Computed values

Formula & Symmetry & Case & Theory & Remark & Result \\
\hline
tetragonal (P42/nmc) HfO2 with Er on 6.25% of the cation sites and compensating vacancies on 1.56% of the O sites & - & clamped to the polar phase's (001) plane at -2% biaxial strain, in its own lowest orientation, one quasi-random Hf30Er2O63 cell & r²SCAN+rVV10 & - & density 10.732 g/cm³; effective polar phonon frequency 217 cm-1 \\
Ti substituting for Cu at the (112)[1-10] symmetric tilt grain boundary in θ-CuAl2 & - & substituting for Cu 1.5 Å from the boundary plane, one solute atom per 0.83 nm² & r2SCAN meta-GGA & not checked against measurements & segregation energy from a substitutional site in bulk CuAl2 (negative if bound) -0.44 eV \\
surface reaction cyclo[C(CHCH)CHCHCHCHCH](ads) → cyclo[C(CHCH)CCHCHCHCH](ads) + H(ads) on Mo(321) & - & - & r²SCAN+rVV10//rev-vdW-DF2 & not checked against measurements & reaction energy (each species adsorbed separately) -0.21 eV \\
2H-MoSe2 & P6_3/mmc & P atom occupying a Se lattice site, best-case growth conditions for incorporation, μ_P = -0.28 eV and μ_Se = -0.55 eV with the elemental standard states as zero & r²SCAN+rVV10 with HSE06 band edges & not checked against measurements & formation energy with Fermi level at valence band top (charge 0) 1.33 eV; formation energy with Fermi level at valence band top (charge -1) 1.42 eV; formation energy with Fermi level in mid gap 0.73 eV \\
gaseous AsH(CF3) & - & name: hydrido(trifluoromethyl)arsenic & ωB97M-V without VV10//ωB97X-D3(BJ) & not checked against measurements & mean static electronic polarizability 7.02 Å³ \\
wurtzite-structure AlN containing 25 at.% calcium and 25 at.% titanium relative to total cations & - & unstressed, disorder represented by a single Al24Ca12Ti12N48 quasirandom cell & DFT (PBEsol) & - & static permittivity perpendicular to c (at fixed strain) 11.69; static permittivity along c (at fixed strain) 14.48 \\
Pb2ZrTiO6 & R3m & Al atom occupying a Ti lattice site, using elemental reference phases for the atomic chemical potentials & HSE06 hybrid DFT & a lower state may be missing; a hybrid suits this metal reservoir poorly; not checked against measurements & formation energy with Fermi level in mid gap 1.61 eV; most stable charge with Fermi level in mid gap -1 e; formation energy with Fermi level at valence band top (charge +1) 3.13 eV; formation energy with Fermi level at valence band top (charge -1) 3.58 eV \\
clean (111) facet of Cu & - & reaction Hf(NMe2)4 → C8H23HfN4* + H* (by C-H scission; Hf(NMe2)4 = tetrakis(dimethylamido)hafnium) at a full inhibitor layer of butylphosphonic acid (bound by BuPO3H2 → PC4H10O3* + ½ H2; 5.4 per nm²), supercell area 1.48 nm², p_gas = 10 Pa & transition-state theory on r²SCAN+rVV10 & not checked against measurements; a surface atom is drawn up, over an unknown barrier; from a constrained structure, not a true saddle; the final products' energy is unknown; with estimated vibrations & log10 of the net rate per site in s⁻¹, ignoring competing reactions (150 °C) -46.5; log10 of the net rate per site in s⁻¹, ignoring competing reactions (250 °C) -38.7; log10 of the net rate per site in s⁻¹, ignoring competing reactions (350 °C) -33.3 \\
amorphous InGaZnO4 with 6.9 OH per nm² & - & N atom (bonded to 2 C and Hf, and to Ga of the surface) of intact adsorbed Hf(NMe2)4, coverage 0.86 per nm² & PBEsol ΔSCF on r²SCAN+rVV10 geometries & not checked against measurements; one small patch, and a learned potential made the glass; the surface is metastable, as it has a lower form & core-level N 1s binding-energy shift (relative to N bonded to 2 C and Hf in gaseous Hf(NMe2)4) 0.39 eV \\
a-Al2O3/a-In3GaZn2O8 stack & - & In atom (bonded to 5 O at 2.05 to 2.17 Å; 2.2 Å from the defect's centre; 1.1 Å into the amorphous In3GaZn2O8 from the interface) at an O vacancy (charge +2; 0.1 Å into the amorphous In3GaZn2O8 from the interface) in a stack & PBEsol ΔSCF on HSE06 geometries & atoms' shifts narrowly missed their lab check; one small model of the interface; includes a wider rearrangement of the stack; atoms move off their sites & core-level In 3d binding-energy shift (relative to the same atom without the defect) 0.05 eV; initial-state part of the In 3d shift (relative to the same atom without the defect) 0.05 eV; final-state (screening) part of the In 3d shift (relative to the same atom without the defect) 0.00 eV \\
YPdSn & Pnma & r2SCAN-relaxed structure, b < a < c & PBEsol + Boltzmann transport with a constant mean free path & the same calculation in r2SCAN missed its lab check & apparent carrier density from the size of the mean Hall coefficient at 295 K 2.09 ×10²² cm⁻³; Hall mobility at 295 K per nm of mean free path 1.60 cm²/(V s) \\
NO adsorbate on PtSi(011) with Si termination, indexed with axes b < a < c & - & - & r²SCAN+rVV10//rev-vdW-DF2 & the same calculation in rev-vdW-DF2 missed its lab check on binding energies & harmonic free energy of adsorption at 10 Pa (200 °C) -0.26 eV; harmonic free energy of adsorption at 10 Pa (300 °C) 0.00 eV; harmonic free energy of adsorption at 10 Pa (400 °C) 0.25 eV \\
reaction Ru(PhEt)* → Ru* + PhEt* on Ru(0001) & - & PhEt: ethylbenzene & harmonic transition-state theory on rev-vdW-DF2 & this method missed its lab check on barriers; DFT didn't follow the whole path & log10 of the forward rate constant in s⁻¹ (200 °C) 4.3; log10 of the forward rate constant in s⁻¹ (300 °C) 5.5; log10 of the forward rate constant in s⁻¹ (400 °C) 6.4; log10 of the backward rate constant in s⁻¹ (300 °C, per site at unit coverages) 2.0 \\
oxidative attack by aqueous H2O2 on the Ge–H bond of the Ge model cluster GeH(GeH3)F-H & - & with 3 extra water molecules treated explicitly, 1 mol L⁻¹ etchant, oxidation via a multistep mechanism & ωB97M-V/SMD//B3LYP-D4 & this method missed its lab check; probably too high, as this functional overestimates saddles with a long O-O bond & electronic energy of the second transition state relative to the separated reactants (H-O forms, Ge-H breaks and O-O breaks) 91.2 kJ/mol \\
amorphous In-Zn-O with In:Zn = 2:1 & - & O atom (neighbours In at 2.10 Å (which has 6 O), In at 2.18 Å (6 O), In at 2.23 Å (6 O); 2.8 Å from the defect) at an O vacancy (charge +1; the missing O was bonded to 3 In; nearest metals In at 2.0 Å, In at 2.1 Å, In at 2.9 Å, In at 3.2 Å and In at 3.7 Å) & LAK on r²SCAN geometries & not checked against measurements; a learned potential made the glass; it may ionize in a larger cell; this form is never the stable one in HSE06 & isotropic ¹⁷O hyperfine coupling -67.3 MHz; principal ¹⁷O hyperfine value (smallest in size) -60.4 MHz; principal ¹⁷O hyperfine value (middle in size) -60.7 MHz; principal ¹⁷O hyperfine value (largest in size) -80.6 MHz \\
amorphous In-Ga-Zn oxide (In:Ga:Zn = 2:1:1) & - & O atom (bonded to 2 In and 2 Ga; to 1 In and 2 Ga without the defect; 3.84 Å from the defect) at interstitial H (charge -1; as a hydroxyl; nearest metals In at 2.5 Å, In at 2.7 Å, Zn at 2.8 Å, Zn at 2.8 Å and In at 2.9 Å) & LAK on r²SCAN geometries & such values missed their lab check; a learned potential made the glass; the structure isn't a minimum in HSE06; metals trap two of the electrons, and in HSE06 such forms are almost never as stable as charge +1; includes a lasting rearrangement of the glass & quadrupole coupling C_Q of ¹⁷O 2.38 MHz \\